Calculations on orthorhombic TaGa2 in Cmmm with r2SCAN yield a volume of 16.0 A^3/atom. With r2SCAN, we obtain for cubic MnNiAs in F-43m an energy cost of the most favourable interchange of two atoms of different species of 1.59 eV. Calculations on wolframite-type indium vanadate in P2/c with r2SCAN yield a net magnetic moment μ of 0.00 μB per atom. Calculations on tetragonal Ir5Pt (001) in P4/mmm with r2SCAN yield a surface energy of 2.36 J/m2.